Simulation summary

the aqueous-phase hydrolysis of the In-Sb linkage by H3O⁺ in the In(OH)2(H2O)-SbH2 cluster representing InSb (hydrolysis reaction, 3 additional explicit waters, etchant concentration 1 mol/L) was studied in ωB97M-V/C-PCM//B3LYP-D4 (remark: this method missed its lab check; the change with temperature is unreliable; the metal has fewer neighbors than in many solids, so may react far more easily than its film; the metal may hold too few waters; ωB97M-V's barriers on metals are below measured ones), where its log₁₀(k_TST/s⁻¹) per bond (80 °C, [etchant] = 1 M) equals -6.0 and its log₁₀(k_TST/s⁻¹) per bond (160 °C, [etchant] = 1 M) equals -2.4.